Relaxed structures from a DFT study of Ga on Si's site near the interface of Si3N4 on the polar faces of GaN

They can include metastable forms and reference structures, such as a clean host or a free molecule. Learned potentials proposed many of the starting structures, and made any amorphous part.

A periodic cell (Ga76H21N146Si49, charge +1), relaxed in r2SCAN:
292
Lattice="11.4786 0 0 -0.4415 11.4701 0 -0.2932 -0.2245 23.9293" pbc="T T T"
H 7.216 10.314 0.026
N 10.164 1.226 0.449
N 0.014 6.601 0.594
N 9.175 4.395 0.695
N 6.994 1.962 0.796
N 3.843 2.721 0.844
N 6.128 4.981 0.765
N 2.166 8.851 0.836
N 10.54 9.625 0.784
N 4.314 11.099 0.802
N 1.69 0.433 0.867
N 0.756 3.554 0.854
N 3.049 5.774 0.881
N 8.3 7.353 0.926
N 5.26 8.079 0.891
N 7.418 10.402 1.012
Ga 8.736 2.492 1.263
Ga 9.233 10.965 1.317
Ga 0.393 1.675 1.378
Ga 5.698 3.171 1.416
Ga 10.938 4.855 1.448
Ga 4.754 6.265 1.417
Ga 1.774 7.031 1.385
Ga 10.124 7.837 1.368
Ga 0.839 10.171 1.389
Ga 6.538 0.275 1.468
Ga 3.386 0.907 1.465
Ga 2.578 4.075 1.476
Ga 7.842 5.559 1.467
Ga 3.917 9.34 1.496
Ga 6.996 8.614 1.558
N 0.357 1.737 3.345
N 8.797 2.502 3.274
N 10.104 7.846 3.32
N 9.221 10.936 3.295
N 6.537 0.198 3.412
N 3.474 0.95 3.409
N 5.657 3.26 3.371
N 2.57 4.003 3.412
N 10.965 4.825 3.358
N 7.874 5.549 3.383
N 4.812 6.316 3.381
N 1.692 7.088 3.358
N 3.909 9.365 3.412
N 0.816 10.123 3.358
N 7.002 8.611 3.461
Ga 1.684 0.448 3.995
Ga 10.09 1.233 3.996
Ga 7.014 1.997 3.97
Ga 3.904 2.736 4.033
Ga 0.803 3.506 4.008
Ga 9.206 4.264 3.993
Ga 6.101 5.03 4.022
Ga 3.025 5.806 3.992
Ga -0.054 6.599 4.024
Ga 8.348 7.335 4.021
Ga 2.124 8.863 4.024
Ga 10.53 9.647 3.978
Ga 7.459 10.425 4.009
Ga 5.229 8.084 4.057
Ga 4.346 11.157 4.059
N 7.01 1.99 5.935
N 9.215 4.276 5.939
N 10.531 9.649 5.934
N 1.69 0.458 5.961
N 10.095 1.225 5.956
N 3.904 2.745 5.979
N 0.812 3.51 5.958
N 6.116 5.034 5.961
N 3.023 5.806 5.95
N -0.065 6.583 5.966
N 8.344 7.345 5.958
N 5.228 8.096 5.988
N 2.131 8.877 5.969
N 7.457 10.415 5.957
N 4.345 11.161 5.999
Ga 6.563 0.209 6.597
Ga 3.449 0.967 6.62
Ga 0.382 1.731 6.625
Ga 8.766 2.493 6.588
Ga 5.676 3.246 6.593
Ga 2.579 4.024 6.602
Ga 10.981 4.789 6.591
Ga 7.885 5.555 6.565
Ga 4.786 6.302 6.599
Ga 1.714 7.087 6.593
Ga 10.104 7.88 6.599
Ga 7.006 8.626 6.574
Ga 3.897 9.372 6.609
Ga 0.81 10.152 6.62
Ga 9.219 10.912 6.609
N 8.764 2.5 8.538
N 5.671 3.241 8.544
N 10.997 4.793 8.541
N 7.882 5.57 8.501
N 4.792 6.291 8.544
N 1.721 7.09 8.534
N 10.111 7.909 8.547
N 7.001 8.63 8.515
N 3.897 9.36 8.546
N 6.553 0.197 8.557
N 3.45 0.971 8.574
N 0.395 1.732 8.595
N 2.582 4.021 8.559
N 0.82 10.153 8.589
N 9.22 10.914 8.567
Ga 9.208 4.305 9.121
Ga -0.054 6.605 9.129
Ga 8.337 7.36 9.118
Ga 5.24 8.085 9.132
Ga 10.093 1.232 9.191
Ga 6.999 1.982 9.181
Ga 3.902 2.752 9.211
Ga 0.837 3.517 9.237
Ga 6.132 5.022 9.153
Ga 3.019 5.803 9.191
Ga 2.138 8.864 9.211
Ga 7.45 10.399 9.181
Ga 4.324 11.146 9.165
Ga 1.712 0.447 9.279
Ga 10.549 9.684 9.279
N 9.203 4.348 11.044
N -0.063 6.641 11.049
N 8.348 7.384 11.034
N 10.076 1.253 11.129
N 6.145 4.992 11.107
N 3.014 5.803 11.141
N 5.253 8.049 11.067
N 7.44 10.396 11.148
N 4.285 11.1 11.1
N 7.001 1.965 11.151
N 3.904 2.76 11.171
N 0.835 3.535 11.24
N 2.151 8.837 11.167
N 1.727 0.435 11.263
N 10.559 9.749 11.31
Ga 10.963 4.874 11.641
Ga 6.487 0.155 11.693
Ga 8.783 2.571 11.684
Ga 7.877 5.629 11.704
Ga 4.805 6.26 11.699
Ga 10.092 7.908 11.725
Ga 7.002 8.593 11.7
Ga 3.941 9.289 11.723
Ga 0.359 1.716 11.849
Ga 5.678 3.223 11.76
Ga 1.676 7.053 11.78
Ga 3.5 0.964 11.856
Ga 2.614 4.054 11.903
Ga 9.136 11.011 11.86
Ga 0.929 10.111 11.995
H 3.802 1.123 13.439
H 0.23 1.529 13.391
N 6.126 -0.017 13.528
N 8.955 2.966 13.536
N 10.795 5.207 13.579
N 8.077 5.777 13.624
N 5.005 6.11 13.605
N 9.993 7.822 13.63
N 6.979 8.282 13.593
N 1.403 7.116 13.707
N 4.064 8.698 13.709
N 2.977 4.265 13.801
N 9.054 0.019 13.886
N 5.596 3.139 13.86
N 1.534 9.795 13.934
H -0.012 4.54 13.987
H 6.571 3.384 14.074
Si 9.152 4.58 14.072
Si 8.392 7.418 14.146
H 4.264 9.636 14.092
Si -0.219 6.839 14.249
Si 5.488 7.623 14.209
H 0.446 2.661 14.428
Si 4.59 4.647 14.358
Si 2.393 8.338 14.411
Si 5.63 1.325 14.538
H 9.356 11.002 14.463
Si 7.006 11.174 14.577
Si 8.854 1.72 14.682
N 0.559 3.391 15.141
N 7.275 1.375 15.251
Si 2.179 3.889 15.259
Si 0.841 10.509 15.27
N 1.54 0.722 15.525
N 10.585 10.684 15.625
N 9.215 4.343 15.742
N 4.704 0.478 15.891
N 10.102 1.848 15.892
N 3.34 2.714 15.854
N 5.667 7.66 15.916
N 8.456 7.829 15.859
N 6.695 10.195 15.907
N -0.369 6.793 16.012
N 4.726 4.807 16.095
N 2.836 7.95 16.066
Si 10.613 3.458 16.158
Si -0.097 0.81 16.258
Si 3.033 1.127 16.279
H 9.048 5.132 16.351
N 1.974 5.251 16.377
Si 7.025 8.584 16.435
Si 9.793 7.579 16.89
Si 4.332 8.023 16.919
N 1.122 9.857 16.852
Si 5.37 10.892 16.878
Si 4.517 3.321 16.979
H 6.424 2.069 17.075
Si 0.501 5.71 17.127
Si 3.472 5.404 17.193
Si -0.485 10.2 17.249
N 4.407 9.619 17.481
N -0.377 4.198 17.6
N 5.664 2.319 17.715
Ga 1.812 8.438 17.738
H 6.861 6.043 17.839
N 2.613 1.325 17.928
N -0.179 0.317 17.98
N 10.22 8.922 17.962
N 9.446 6.42 18.087
N 4.004 6.733 18.107
N 6.894 0.138 18.182
N 3.475 4.001 18.193
N 7.089 8.77 18.157
H 2.161 0.534 18.367
N 0.712 6.825 18.522
H 8.753 2.181 18.718
Si 7.971 5.998 18.806
Si 2.673 2.707 18.937
Si 7.392 10.362 18.895
N 9.678 2.234 19.138
Si 10.104 3.909 19.06
Si 5.916 1.25 19.163
Si 10.638 6.566 19.331
Si 10.374 0.698 19.417
N 8.399 4.44 19.367
N 8.989 10.686 19.533
N 2.076 8.745 19.626
Si 6.516 8.128 19.728
Si 10.122 9.316 19.694
Si 4.28 6.288 19.824
N 4.999 -0.078 19.98
N 1.307 3.005 19.98
N 11.027 5.038 20.021
N 3.829 2.284 20.113
N 5.435 4.909 20.146
N 7.538 6.876 20.245
N 6.407 2.488 20.339
Si 1.645 7.243 20.253
N 9.964 7.76 20.331
N 4.91 7.918 20.288
N 6.656 9.751 20.328
Si 7.133 4.046 20.439
N 2.583 5.814 20.376
N 2.155 0.301 20.534
Si 4.897 3.375 20.744
Si 1.155 4.621 20.651
N -0.056 9.9 20.712
Si 1.702 10.046 20.696
Si 3.789 0.728 20.815
Si 4.789 9.733 20.836
N 10.994 0.945 21.143
Si 1.139 1.579 21.073
H -0.42 10.746 21.167
Si 8.735 7.363 21.474
H 0.18 8.235 21.674
N 0.698 7.354 21.751
N 3.161 9.892 21.756
Si 7.286 10.09 21.925
N 8.371 0.284 22.156
N 7.359 4.293 22.177
N 0.755 4.802 22.347
N 8.247 8.746 22.311
N 4.516 3.644 22.403
N 9.547 6 22.373
N 5.561 10.147 22.427
N 4.106 0.951 22.486
Si 9.806 1.253 22.508
N 10.115 3.025 22.528
H 7.577 0.804 22.551
N 1.68 2.287 22.555
H 5.502 6.12 22.561
Si -0.191 6.194 22.731
Si 8.96 4.378 22.852
Si 5.787 4.723 22.948
Si 4.084 10.841 22.989
Si 3.44 2.408 23.055
Si 0.372 3.325 23.065
H 1.933 8.618 23.744
H 10.169 9.38 23.692
H 7.958 7.277 23.844
H 5.005 7.912 23.801

A periodic cell (Ga76H21N146Si49, charge +1), relaxed in r2SCAN:
292
Lattice="11.4786 0 0 -0.4415 11.4701 0 -0.2932 -0.2245 23.9293" pbc="T T T"
H 7.262 10.383 0.015
N 10.141 1.221 0.445
N -0.001 6.621 0.581
N 9.174 4.402 0.716
N 1.675 0.432 0.829
N 6.976 1.98 0.795
N 6.132 5.009 0.793
N 2.156 8.862 0.827
N 10.527 9.634 0.779
N 4.3 11.133 0.822
N 3.798 2.719 0.889
N 0.736 3.557 0.87
N 3.043 5.78 0.857
N 8.294 7.363 0.929
N 5.247 8.096 0.881
N 7.411 10.419 1.011
Ga 8.722 2.502 1.265
Ga 9.227 10.972 1.328
Ga 0.385 1.668 1.375
Ga 5.677 3.187 1.418
Ga 4.734 6.275 1.425
Ga 1.769 7.032 1.369
Ga 10.118 7.847 1.366
Ga 0.828 10.185 1.388
Ga 6.542 0.297 1.482
Ga 3.338 0.915 1.502
Ga 2.553 4.104 1.496
Ga 10.932 4.872 1.454
Ga 7.845 5.574 1.485
Ga 6.988 8.628 1.542
Ga 3.902 9.352 1.488
N 0.348 1.741 3.342
N 8.788 2.509 3.274
N 1.685 7.097 3.348
N 10.098 7.855 3.316
N 9.216 10.943 3.298
N 6.531 0.209 3.416
N 3.461 0.956 3.428
N 5.646 3.269 3.372
N 2.559 4.015 3.423
N 10.959 4.836 3.361
N 7.871 5.558 3.394
N 4.805 6.328 3.385
N 6.995 8.623 3.447
N 3.904 9.376 3.402
N 0.809 10.131 3.356
Ga 1.669 0.453 4.003
Ga 10.082 1.242 3.997
Ga 7.007 2.01 3.973
Ga 3.895 2.747 4.036
Ga 0.794 3.511 4.008
Ga 9.202 4.271 3.993
Ga 6.095 5.04 4.021
Ga 3.016 5.819 3.991
Ga -0.059 6.61 4.02
Ga 8.342 7.347 4.016
Ga 2.117 8.869 4.015
Ga 10.526 9.654 3.976
Ga 7.454 10.433 4.007
Ga 5.225 8.096 4.051
Ga 4.34 11.165 4.059
N 7.007 1.999 5.934
N 9.212 4.28 5.935
N 3.02 5.812 5.946
N 10.527 9.657 5.927
N 1.685 0.465 5.962
N 10.09 1.232 5.954
N 3.903 2.753 5.978
N 0.808 3.515 5.954
N 6.114 5.04 5.957
N -0.068 6.589 5.96
N 8.34 7.353 5.95
N 5.228 8.106 5.981
N 2.131 8.884 5.958
N 7.455 10.424 5.952
N 4.345 11.17 5.995
Ga 6.562 0.219 6.593
Ga 3.447 0.976 6.614
Ga 0.377 1.739 6.621
Ga 8.763 2.5 6.588
Ga 5.673 3.254 6.592
Ga 2.575 4.029 6.596
Ga 10.978 4.792 6.584
Ga 7.884 5.561 6.556
Ga 4.785 6.308 6.586
Ga 1.711 7.094 6.581
Ga 10.101 7.888 6.587
Ga 7.007 8.636 6.566
Ga 3.896 9.382 6.599
Ga 0.807 10.158 6.608
Ga 9.216 10.92 6.604
N 8.766 2.505 8.537
N 5.673 3.246 8.54
N 10.995 4.789 8.531
N 7.888 5.572 8.49
N 4.796 6.294 8.527
N 1.72 7.093 8.518
N 10.112 7.915 8.529
N 7.011 8.641 8.505
N 3.901 9.372 8.535
N 6.557 0.21 8.552
N 3.454 0.98 8.563
N 0.393 1.738 8.586
N 2.581 4.021 8.551
N 0.819 10.158 8.569
N 9.221 10.92 8.56
Ga 9.21 4.308 9.123
Ga 6.139 5.027 9.14
Ga -0.059 6.602 9.1
Ga 8.343 7.36 9.103
Ga 5.248 8.091 9.099
Ga 10.096 1.236 9.185
Ga 7.002 1.992 9.183
Ga 3.905 2.759 9.21
Ga 0.838 3.519 9.234
Ga 3.021 5.804 9.169
Ga 2.136 8.87 9.182
Ga 7.451 10.413 9.175
Ga 4.329 11.161 9.157
Ga 1.714 0.452 9.255
Ga 10.551 9.686 9.262
N 9.207 4.344 11.048
N -0.074 6.626 11.011
N 8.362 7.378 11.016
N 5.275 8.055 11.025
N 10.084 1.25 11.124
N 6.158 4.999 11.092
N 3.018 5.804 11.114
N 2.153 8.843 11.132
N 7.441 10.418 11.147
N 4.298 11.122 11.093
N 1.73 0.439 11.218
N 7.01 1.984 11.157
N 3.912 2.768 11.169
N 0.84 3.53 11.24
N 10.565 9.745 11.29
Ga 10.969 4.869 11.641
Ga 3.954 9.3 11.647
Ga 6.488 0.182 11.706
Ga 8.799 2.567 11.691
Ga 7.887 5.63 11.708
Ga 4.811 6.272 11.651
Ga 1.659 7.048 11.71
Ga 10.107 7.901 11.706
Ga 7.025 8.601 11.658
Ga 0.373 1.705 11.837
Ga 5.681 3.24 11.751
Ga 9.151 11.006 11.843
Ga 3.489 0.971 11.861
Ga 2.618 4.061 11.903
Ga 0.936 10.129 11.96
H 3.655 1.115 13.43
H 0.272 1.442 13.376
N 9.035 2.938 13.542
N 5.035 6.137 13.547
N 7.029 8.297 13.546
N 6.154 0.106 13.557
N 10.816 5.195 13.583
N 8.101 5.76 13.638
N 1.355 7.133 13.614
N 10.011 7.812 13.602
N 4.103 8.739 13.601
N 2.973 4.266 13.797
N 9.093 0.007 13.915
N 5.616 3.207 13.916
N 1.591 9.854 13.879
H 0.008 4.521 13.985
H 4.264 9.687 13.975
H 6.587 3.503 14.088
Si 9.188 4.563 14.076
Si 8.425 7.416 14.125
Si 5.53 7.648 14.118
Si -0.216 6.832 14.244
Si 2.374 8.34 14.228
Si 4.558 4.719 14.33
H 0.449 2.561 14.425
H 9.382 10.959 14.46
Si 5.737 1.443 14.613
Si 7.03 11.227 14.587
Si 8.942 1.713 14.713
N 0.567 3.318 15.104
Si 2.157 3.878 15.234
N 7.362 1.421 15.308
Si 1.001 10.533 15.286
N 1.649 0.744 15.638
N 9.247 4.281 15.741
N 3.141 7.768 15.651
N 10.753 10.618 15.67
N 5.812 7.702 15.837
N 8.527 7.871 15.831
N 4.773 0.643 15.937
N 6.695 10.246 15.914
N 10.17 1.776 15.952
N 3.401 2.893 15.999
N -0.381 6.778 16.02
N 4.678 5.034 16.086
Si 10.66 3.409 16.168
Si -0.029 0.732 16.339
N 1.834 5.184 16.334
Si 3.117 1.28 16.352
H 9.079 5.052 16.373
Si 7.131 8.641 16.401
Si 4.459 8.262 16.592
N 1.309 9.725 16.81
Si 9.81 7.553 16.913
Si 5.383 10.992 16.868
Si 3.303 5.657 16.958
H 6.433 2.271 17.102
Si 4.584 3.584 17.054
Si 0.446 5.725 17.182
N 3.089 7.363 17.173
Si -0.292 10.068 17.272
N 4.359 9.722 17.396
N 11.078 4.161 17.624
N 5.727 2.546 17.797
H 6.847 5.935 17.79
N 2.629 1.546 17.985
N 10.288 8.872 17.977
Ga 2.577 9.161 17.987
N -0.088 0.187 18.055
N 9.398 6.375 18.09
N 7.103 8.733 18.113
N 6.893 0.143 18.215
N 3.589 4.424 18.327
H 1.994 0.86 18.387
H 8.864 2.038 18.431
N 0.616 6.694 18.659
Si 7.927 5.902 18.792
Si 7.299 10.263 18.912
Si 2.675 2.925 18.998
Si 5.998 1.338 19.137
N 9.654 2.119 19.069
Si 10.055 3.813 19.053
N 8.346 4.335 19.342
N 4.787 7.144 19.27
Si 10.345 0.598 19.424
Si 10.554 6.464 19.393
Si 6.28 7.874 19.476
N 8.898 10.591 19.565
Si 4.213 5.634 19.726
N 2.101 8.771 19.724
Si 10.089 9.244 19.684
N 4.919 0.11 19.893
N 1.249 3.028 19.971
N 10.864 4.92 20.102
Si 1.612 7.178 20.099
N 3.762 2.435 20.194
N 7.426 6.81 20.207
N 5.509 4.646 20.296
N 9.872 7.712 20.336
N 6.351 9.534 20.277
N 2.511 5.707 20.352
N 2.097 0.307 20.533
N 6.49 2.314 20.483
Si 7.152 3.939 20.487
Si 1.032 4.613 20.674
N -0.097 9.865 20.738
Si 3.685 0.84 20.786
Si 1.661 10.055 20.759
Si 4.825 10.201 20.871
Si 5.009 3.168 20.968
N 10.953 0.93 21.132
Si 1.078 1.6 21.061
H -0.488 10.687 21.21
Si 8.617 7.315 21.431
H 0.145 8.182 21.57
N 0.667 7.306 21.655
N 3.247 9.979 21.733
Si 7.25 10.053 21.881
N 8.385 0.226 22.123
N 7.363 4.245 22.217
N 8.129 8.696 22.275
N 0.696 4.805 22.372
N 9.486 6.005 22.387
N 5.6 10.433 22.417
H 7.576 0.745 22.482
N 4.031 1.012 22.463
Si 9.787 1.233 22.509
N 1.631 2.305 22.548
N 10.089 3.004 22.541
N 4.548 3.604 22.543
H 5.513 6.118 22.549
Si -0.234 6.213 22.71
Si 8.954 4.37 22.877
Si 5.803 4.732 22.982
Si 4.081 10.957 23.039
Si 3.365 2.441 23.11
Si 0.328 3.329 23.087
H 1.913 8.617 23.736
H 10.178 9.396 23.687
H 7.958 7.26 23.845
H 4.979 7.892 23.79

A periodic cell (Ga76H21N146Si49, charge +1), relaxed in r2SCAN:
292
Lattice="11.4786 0 0 -0.4415 11.4701 0 -0.2932 -0.2245 23.9293" pbc="T T T"
H 7.188 10.373 0.071
N 10.228 1.257 0.44
N 9.221 4.424 0.714
N 6.131 4.998 0.73
N 0.038 6.58 0.706
N 7.045 1.991 0.797
N 10.59 9.637 0.818
N 1.751 0.439 0.895
N 3.883 2.691 0.854
N 0.803 3.575 0.862
N 3.076 5.794 0.854
N 8.333 7.374 0.921
N 5.3 8.09 0.958
N 2.207 8.874 0.968
N 7.483 10.434 1.045
N 4.426 11.154 0.995
Ga 8.793 2.503 1.261
Ga 9.292 10.988 1.316
Ga 0.455 1.68 1.377
Ga 5.722 3.153 1.443
Ga 4.756 6.294 1.439
Ga 1.822 7.052 1.445
Ga 10.153 7.863 1.407
Ga 0.88 10.191 1.43
Ga 2.625 4.093 1.468
Ga 10.982 4.848 1.499
Ga 7.867 5.584 1.457
Ga 6.63 0.315 1.553
Ga 3.42 0.896 1.552
Ga 7.035 8.647 1.569
Ga 3.958 9.357 1.584
N 0.372 1.755 3.349
N 8.814 2.52 3.275
N 10.111 7.857 3.346
N 9.245 10.955 3.304
N 5.673 3.273 3.378
N 2.589 4.014 3.406
N 10.976 4.829 3.392
N 7.88 5.56 3.37
N 4.825 6.325 3.396
N 1.708 7.093 3.402
N 0.825 10.138 3.403
N 6.578 0.228 3.476
N 3.491 0.965 3.474
N 7.021 8.628 3.473
N 3.935 9.38 3.494
Ga 1.687 0.463 4.011
Ga 10.106 1.25 3.996
Ga 7.04 2.023 4.001
Ga 3.914 2.755 4.05
Ga 0.822 3.514 4.013
Ga 9.212 4.277 3.998
Ga 6.112 5.044 4.027
Ga 3.038 5.811 4.007
Ga -0.047 6.61 4.037
Ga 8.354 7.345 4.028
Ga 2.135 8.879 4.047
Ga 10.539 9.664 3.992
Ga 7.489 10.437 4.027
Ga 5.253 8.093 4.077
Ga 4.376 11.176 4.091
N 9.196 4.285 5.941
N 10.508 9.658 5.942
N 1.675 0.475 5.971
N 10.078 1.238 5.955
N 7.001 2.008 5.955
N 3.899 2.764 5.986
N 0.802 3.524 5.957
N 6.107 5.042 5.961
N 3.014 5.811 5.956
N -0.087 6.591 5.971
N 8.325 7.347 5.959
N 5.225 8.1 6.004
N 2.118 8.885 5.986
N 7.448 10.422 5.971
N 4.345 11.177 6.021
Ga 6.558 0.222 6.605
Ga 3.44 0.981 6.606
Ga 0.361 1.748 6.612
Ga 8.755 2.505 6.596
Ga 5.665 3.259 6.601
Ga 2.564 4.032 6.601
Ga 10.962 4.795 6.584
Ga 7.869 5.564 6.57
Ga 4.775 6.308 6.595
Ga 1.693 7.09 6.576
Ga 10.079 7.888 6.592
Ga 6.998 8.636 6.58
Ga 3.89 9.384 6.597
Ga 0.788 10.165 6.602
Ga 9.201 10.927 6.61
N 3.423 0.984 8.548
N 8.727 2.505 8.543
N 5.641 3.248 8.545
N 2.543 4.023 8.55
N 10.948 4.793 8.533
N 7.842 5.575 8.503
N 4.757 6.296 8.534
N 1.667 7.084 8.508
N 10.053 7.912 8.534
N 6.968 8.641 8.517
N 3.867 9.373 8.53
N 6.524 0.208 8.563
N 0.344 1.75 8.57
N 0.768 10.165 8.558
N 9.171 10.925 8.563
Ga 9.162 4.306 9.12
Ga 6.091 5.028 9.148
Ga -0.114 6.609 9.098
Ga 8.286 7.362 9.123
Ga 5.204 8.094 9.104
Ga 2.093 8.866 9.131
Ga 4.289 11.162 9.148
Ga 1.673 0.471 9.207
Ga 10.054 1.236 9.181
Ga 6.963 1.988 9.186
Ga 3.868 2.758 9.194
Ga 0.794 3.525 9.218
Ga 2.976 5.809 9.156
Ga 10.494 9.683 9.236
Ga 7.406 10.406 9.187
N 9.129 4.336 11.045
N -0.17 6.641 11.012
N 8.255 7.378 11.043
N 5.19 8.065 11.033
N 10.02 1.241 11.123
N 3.855 2.764 11.142
N 6.076 4.998 11.099
N 2.943 5.819 11.095
N 2.074 8.837 11.062
N 4.233 11.12 11.085
N 1.666 0.473 11.152
N 6.949 1.969 11.157
N 0.774 3.539 11.218
N 7.37 10.397 11.163
N 10.471 9.736 11.252
Ga 10.894 4.868 11.609
Ga 3.851 9.304 11.617
Ga 6.423 0.167 11.712
Ga 8.733 2.555 11.684
Ga 5.617 3.228 11.741
Ga 7.803 5.616 11.707
Ga 4.731 6.283 11.65
Ga 1.581 7.06 11.678
Ga 9.993 7.913 11.714
Ga 6.917 8.596 11.709
Ga 3.42 0.972 11.829
Ga 0.313 1.715 11.806
Ga 0.841 10.154 11.793
Ga 9.076 10.996 11.833
Ga 2.563 4.064 11.853
H 0.225 1.457 13.348
H 3.609 1.114 13.397
N 8.974 2.906 13.539
N 10.709 5.206 13.536
N 4.923 6.175 13.548
N 6.091 0.056 13.562
N 7.976 5.718 13.644
N 1.238 7.194 13.583
N 9.818 7.825 13.626
N 6.842 8.297 13.624
N 3.908 8.743 13.592
N 1.453 9.967 13.621
N 2.943 4.283 13.713
N 9 -0.047 13.942
N 5.581 3.187 13.868
H -0.074 4.561 13.947
H 6.553 3.474 14.041
H 4.097 9.681 13.978
Si 9.098 4.54 14.061
Si 2.173 8.489 14.15
Si -0.353 6.853 14.167
Si 8.227 7.376 14.163
Si 5.297 7.696 14.167
Si 4.519 4.719 14.29
H 0.432 2.629 14.351
H 9.303 10.904 14.458
Si 5.669 1.41 14.58
Si 6.931 11.166 14.642
Si 8.879 1.665 14.698
N 0.542 3.377 15.046
Si 0.885 10.649 15.006
Si 2.165 3.893 15.157
N 7.299 1.387 15.304
N 1.562 0.784 15.522
N 10.717 10.616 15.578
N 9.191 4.243 15.725
N 3.394 2.807 15.799
N 4.694 0.6 15.892
N 10.142 1.755 15.927
N 10.973 6.739 15.907
N 8.215 7.734 15.91
N 5.253 7.875 15.889
N 2.318 8.543 15.88
N 4.691 4.982 16.023
N 6.534 10.231 16.008
Si 10.634 3.392 16.104
Si 3.055 1.237 16.232
N 1.96 5.254 16.236
Si -0.06 0.698 16.304
H 9.024 5.01 16.36
N 1.401 9.602 16.355
Si 6.77 8.571 16.48
H 6.636 2.348 16.842
Si 9.685 7.512 16.813
Si 3.818 8.319 16.764
Si 4.597 3.482 16.859
Si 0.482 5.69 16.94
Si 5.187 10.975 16.926
Si 3.413 5.464 17.119
Si -0.172 9.94 17.076
N 5.942 2.697 17.522
N -0.362 4.179 17.52
N 4.084 9.796 17.543
N 10.271 8.845 17.781
N 2.637 1.375 17.881
N 3.506 6.991 17.897
N 0.07 0.096 17.958
H 6.901 6.003 17.966
N 9.503 6.408 18.108
H 1.907 0.749 18.216
H 9.197 2.097 18.152
N 3.607 4.056 18.166
N 6.882 8.795 18.187
N 6.562 0.195 18.313
N 0.784 6.606 18.362
Si 6.013 1.703 18.931
N 9.849 2.17 18.935
Si 2.902 2.692 18.933
Si 8.067 5.979 18.869
Si 7.207 10.417 18.927
Si 10.216 3.864 19.021
Si 2.273 7.021 19.108
Ga 2.987 9.918 19.065
Si 10.804 6.454 19.247
N 8.897 10.757 19.244
Si 10.478 0.638 19.36
N 8.527 4.431 19.437
Si 10.001 9.396 19.41
N 4.325 1.94 19.815
Si 6.569 8.149 19.806
N 1.938 8.523 19.799
N -0.333 4.953 20.022
N 1.681 3.085 20.087
N 6.684 2.442 20.347
N 5.565 4.741 20.275
N 7.744 6.964 20.255
N 10.351 7.786 20.297
N 4.187 10.558 20.302
H 0.458 10.778 20.329
N 2.172 0.366 20.439
N 2.733 5.824 20.355
N 6.821 9.706 20.4
N -0.221 9.995 20.386
Si 7.287 4.03 20.513
N 5.021 7.702 20.538
Si 1.305 4.683 20.694
Si 4.477 6.051 20.661
Si 3.776 0.42 20.843
Si 5.115 3.118 20.792
Si 0.533 8.561 20.813
N 11.042 1.055 21.045
Si 1.238 1.595 21.051
Si 4.619 9.285 21.426
Si 8.942 7.421 21.484
Si 7.428 10.104 21.946
N 8.492 0.303 22.124
N 7.407 4.345 22.236
N 0.694 7.631 22.219
N 8.498 8.803 22.296
N 4.58 3.409 22.377
N 0.848 4.883 22.381
H 5.081 5.896 22.42
N 9.655 6.033 22.381
N 4.117 0.753 22.492
H 7.691 0.807 22.519
Si 9.91 1.278 22.463
N 10.185 3.074 22.531
H 1.666 7.676 22.538
N 1.708 2.269 22.588
N 3.401 9.303 22.614
N 5.772 10.105 22.582
Si 9.047 4.411 22.895
Si -0.137 6.248 22.879
Si 5.786 4.559 22.963
Si 3.436 2.219 23.089
Si 0.447 3.37 23.075
Si 4.207 10.693 23.221
H 10.242 9.379 23.725
H 8.013 7.307 23.84
H 4.912 8.005 23.877
H 2.134 8.78 23.893
